NaLi2CrO4 (space group I-42m) by TASK -> highest spin moment of any atom 1.054 μ_B
Cr2RhN (space group P-6m2), neutral Cr-on-Rh antisite, 36-atom cell by rev-vdW-DF2 -> N(E) within ~0.4 eV of E_F 0.914 states/eV per atom
ZrSnS2Te2 (space group P3m1), gallium-on-tin substitution (next to 6 S), 1 in 8 by rVV10 -> energy of substitution 0.04 eV
TaAsTe (001) surface (space group Immm), 12.9 Å film by BLYP -> work function Φ 4.48 eV
Sc3Ru2IrAl3 (space group P-62m), neutral ruthenium vacancy, 27-atom cell, from the pure elements by LDA (remark: doubtful: it includes the strain energy of another functional's geometry) -> formation energy E_f 1.13 eV
SiSe2 (silicon diselenide) (space group P2_1/c), bismuth-on-selenium substitution (site 2 of 4), 1 in 16 by rVV10 -> total spin magnetic moment of the cell 1 μ_B, highest spin moment of any atom 0.290 μ_B
ordered PdSe0.5S1.5 (100) surface (space group P2_1), 17.3 Å film by rev-vdW-DF2 -> work function Φ 4.82 eV
Ni5O8 (space group C2/m) by PBEsol (remark: not the ground state; doubtful) -> formation energy per atom -0.80 eV per atom